ordered Mg₀.₅Cd₀.₅S₀.₅Se₀.₅(110) surface [P4/mmm], slab thickness = 16.3 Å / LDA / work function 5.2 eV
Ta₈Co(110) surface [I4/mmm], slab thickness = 6.8 Å / GGA-PBEsol / work function 4.9 eV
PdSbF₆(001) surface [Fm3̄m], slab thickness = 4.2 Å / HSE06 / work function 6.7 eV
L12 Ni₃In(311) surface, slab thickness = 6.7 Å / HSE06 (remark: doubtful) / work function 4.3 eV
TaMn₂Co₃(010) surface [Cmmm], slab thickness = 18.5 Å / GGA-PBEsol / work function 4.7 eV
CaLaPd4Ga2 [P-6m2], (11-20) surface, 8.7 Å film / WC / work function 3.3 eV
C40 titanium disilicide(0001) surface, slab thickness = 10.9 Å / HSE03 / work function 3.7 eV [measured: TiSi2 (Fddd): work function 3.95 eV]
Hf5VRu4 [P4/mmm], (110) surface, 6.8 Å film / r²SCAN / work function 4.4 eV